Computed values

Calculations on CaFe(NO)(CN)5·4H2O (space group No. 2) with r2SCAN+rVV10 yield a hole effective density of states (Nv) at 300 K of 1.5e+21 per cm³ and an energy separation between the two highest valence bands of 0.00 eV.
With r2SCAN+rVV10, we obtain for neptunocene (C16H16Np) a hole effective density of states (Nv) at 300 K of 8.9e+19 per cm³, a separation of the two highest valence bands in the VBM spin channel of 0.01 eV and an energy distance to the opposite-spin VBM of 0.10 eV.
Calculations on CaCr2O(PO4)2 (space group Pnma) with r2SCAN+U yield a hole effective density of states (Nv) at 300 K of 6.9e+20 per cm³, a separation of the two highest valence bands in the VBM spin channel of 0.00 eV and an energy distance to the opposite-spin VBM of 1.55 eV.
With r2SCAN, we obtain for Cs2Ac2PuO6 (cesium actinium plutonium oxide) (space group No. 12) a hole effective density of states (Nv) at 300 K of 2e+21 per cm³, a separation of the two highest valence bands in the VBM spin channel of 0.00 eV and an energy distance to the opposite-spin VBM of 1.51 eV.
With r2SCAN+rVV10, we obtain for KNpH2Cl8 (space group No. 2) a hole effective density of states (Nv) at 300 K of 1.2e+21 per cm³ and a separation of the two highest valence bands in the VBM spin channel of 0.33 eV.
Calculations on Fr2NaGdI6 (francium sodium gadolinium iodide) (space group No. 225) with r2SCAN+rVV10 yield a hole effective density of states (Nv) at 300 K of 2.9e+20 per cm³, a separation of the two highest valence bands in the VBM spin channel of 0.00 eV and an energy distance to the opposite-spin VBM of 0.01 eV.
Calculations on GaVO3 (gallium vanadium oxide) (space group No. 194) with r2SCAN+U yield a hole effective density of states (Nv) at 300 K of 6e+20 per cm³, a separation of the two highest valence bands in the VBM spin channel of 0.00 eV and an energy distance to the opposite-spin VBM of 1.80 eV.
With r2SCAN+U, we obtain for LaPrCr2O8 (lanthanum praseodymium chromium oxide) (space group No. 119) a hole effective density of states (Nv) at 300 K of 1.4e+20 per cm³, a separation of the two highest valence bands in the VBM spin channel of 2.26 eV and an energy distance to the opposite-spin VBM of 0.03 eV.
With r2SCAN+U+rVV10, we obtain for Rb2MnBr5 (space group I4mm) a hole effective density of states (Nv) at 300 K of 1.2e+20 per cm³, a separation of the two highest valence bands in the VBM spin channel of 0.14 eV and an energy distance to the opposite-spin VBM of 0.35 eV.
Calculations on CsErMnCl6 (cesium erbium manganese chloride) (space group No. 149) with r2SCAN+U+rVV10 yield a hole effective density of states (Nv) at 300 K of 7.8e+20 per cm³, a separation of the two highest valence bands in the VBM spin channel of 0.00 eV and an energy distance to the opposite-spin VBM of 1.05 eV.
Calculations on Li4PdCrO6 (space group C2) with r2SCAN yield a hole effective density of states (Nv) at 300 K of 5.9e+20 per cm³, a separation of the two highest valence bands in the VBM spin channel of 0.04 eV and an energy distance to the opposite-spin VBM of 0.56 eV.
With r2SCAN+U, we obtain for Ag2Mn3V3O12 (space group C2/c) a hole effective density of states (Nv) at 300 K of 2.8e+20 per cm³, a separation of the two highest valence bands in the VBM spin channel of 0.00 eV and an energy distance to the opposite-spin VBM of 0.67 eV.
With r2SCAN, we obtain for LaGdV2O8 (lanthanum gadolinium vanadium oxide) (space group No. 119) a hole effective density of states (Nv) at 300 K of 7.3e+20 per cm³, a separation of the two highest valence bands in the VBM spin channel of 0.00 eV and an energy distance to the opposite-spin VBM of 0.02 eV.
With r2SCAN+U, we obtain for CuFeCm2O6 (space group No. 14) a hole effective density of states (Nv) at 300 K of 2.7e+20 per cm³, a separation of the two highest valence bands in the VBM spin channel of 0.00 eV and an energy distance to the opposite-spin VBM of 0.13 eV.
With r2SCAN+rVV10, we obtain for Na3Sr2EuBiSb2 (space group Amm2) a hole effective density of states (Nv) at 300 K of 3.3e+20 per cm³, a separation of the two highest valence bands in the VBM spin channel of 0.00 eV and an energy distance to the opposite-spin VBM of 0.77 eV.
With r2SCAN+U, we obtain for Mn3(P2O7)2 (space group No. 1) a hole effective density of states (Nv) at 300 K of 5.5e+20 per cm³, a separation of the two highest valence bands in the VBM spin channel of 0.00 eV and an energy distance to the opposite-spin VBM of 1.31 eV.
Calculations on EuYGe2O7 (space group No. 5) with r2SCAN yield a hole effective density of states (Nv) at 300 K of 4.3e+20 per cm³, a separation of the two highest valence bands in the VBM spin channel of 0.06 eV and an energy distance to the opposite-spin VBM of 0.45 eV.
With r2SCAN+U, we obtain for Rb2GaVF6 (rubidium gallium vanadium fluoride) (space group No. 166) a hole effective density of states (Nv) at 300 K of 2.5e+21 per cm³, a separation of the two highest valence bands in the VBM spin channel of 0.00 eV and an energy distance to the opposite-spin VBM of 0.61 eV.
With r2SCAN+U, we obtain for Gd5Mo2O12 (space group P1) a hole effective density of states (Nv) at 300 K of 5.3e+20 per cm³, a separation of the two highest valence bands in the VBM spin channel of 0.68 eV and an energy distance to the opposite-spin VBM of 0.65 eV.
With r2SCAN+rVV10, we obtain for C26H36NiO4P2 (space group P-1) a hole effective density of states (Nv) at 300 K of 2.6e+20 per cm³, a separation of the two highest valence bands in the VBM spin channel of 0.50 eV and an energy distance to the opposite-spin VBM of 0.89 eV.
Calculations on Rb3AmF8 (rubidium americium fluoride) (space group No. 139) with r2SCAN yield a hole effective density of states (Nv) at 300 K of 7.1e+20 per cm³, a separation of the two highest valence bands in the VBM spin channel of 0.52 eV and an energy distance to the opposite-spin VBM of 0.66 eV.
With r2SCAN+U, we obtain for Mg2VWO6 (magnesium vanadium tungsten oxide) (space group No. 1) a hole effective density of states (Nv) at 300 K of 1.2e+20 per cm³, a separation of the two highest valence bands in the VBM spin channel of 0.50 eV and an energy distance to the opposite-spin VBM of 2.74 eV.
Calculations on ordered Rb0.5K0.5EuAs (space group No. 99) with r2SCAN+rVV10 yield a hole effective density of states (Nv) at 300 K of 4.7e+21 per cm³, a separation of the two highest valence bands in the VBM spin channel of 0.00 eV and an energy distance to the opposite-spin VBM of 1.28 eV.
Calculations on RbPuV2O8 (rubidium plutonium vanadium oxide) (space group No. 12) with r2SCAN yield a hole effective density of states (Nv) at 300 K of 1.7e+20 per cm³, a separation of the two highest valence bands in the VBM spin channel of 0.15 eV and an energy distance to the opposite-spin VBM of 0.69 eV.
Calculations on LiCr2TiO6 (space group P1) with r2SCAN+U yield a hole effective density of states (Nv) at 300 K of 9.7e+19 per cm³, a separation of the two highest valence bands in the VBM spin channel of 0.18 eV and an energy distance to the opposite-spin VBM of 1.34 eV.
Calculations on Cs2LiGdI6 (space group Fm-3m) with r2SCAN+rVV10 yield a hole effective density of states (Nv) at 300 K of 2.4e+20 per cm³, a separation of the two highest valence bands in the VBM spin channel of 0.00 eV and an energy distance to the opposite-spin VBM of 0.01 eV.
With r2SCAN+U, we obtain for Sr6Co5O15 (strontium cobalt oxide) (space group No. 5) a hole effective density of states (Nv) at 300 K of 1.4e+21 per cm³, a separation of the two highest valence bands in the VBM spin channel of 0.00 eV and an energy distance to the opposite-spin VBM of 0.01 eV.
With r2SCAN+U, we obtain for BaMoF6 (space group P-1) a hole effective density of states (Nv) at 300 K of 1.8e+21 per cm³, a separation of the two highest valence bands in the VBM spin channel of 0.00 eV and an energy distance to the opposite-spin VBM of 2.62 eV.
Calculations on TlPuCl5 (thallium plutonium chloride) (space group No. 15) with r2SCAN+rVV10 yield a hole effective density of states (Nv) at 300 K of 8.9e+19 per cm³, a separation of the two highest valence bands in the VBM spin channel of 0.00 eV and an energy distance to the opposite-spin VBM of 0.37 eV.
Calculations on Co2As2O5 (space group No. 2) with r2SCAN+U yield a hole effective density of states (Nv) at 300 K of 5.1e+20 per cm³, a separation of the two highest valence bands in the VBM spin channel of 0.13 eV and an energy distance to the opposite-spin VBM of 0.07 eV.
Calculations on NaLiUCl6 (sodium lithium uranium chloride) (space group No. 163) with r2SCAN+U yield a hole effective density of states (Nv) at 300 K of 1.4e+21 per cm³, a separation of the two highest valence bands in the VBM spin channel of 0.00 eV and an energy distance to the opposite-spin VBM of 1.45 eV.
Calculations on SrV4O8 (strontium vanadium oxide) (space group No. 12) with r2SCAN+U yield a hole effective density of states (Nv) at 300 K of 7.3e+19 per cm³, a separation of the two highest valence bands in the VBM spin channel of 0.25 eV and an energy distance to the opposite-spin VBM of 2.43 eV.